Calculated properties

## tetragonal LaMn<sub>2</sub>P<sub>2</sub> (I4/mmm)
r2SCAN results
magnetization M: 0.00 μB/atom